Q: What does HSE give for C on Ta's site in Aurivillius-phase SrBi2Ta2O9 (space group Cmc21)?
A: The d_min(C–O), q = +3 is 1.27 angstrom, the displacement of C from the lattice site in charge state +3 is 1.21 angstrom, the d_min(C–O), q = -1 is 1.25 angstrom and the displacement of C from the lattice site in charge state -1 is 1.25 angstrom.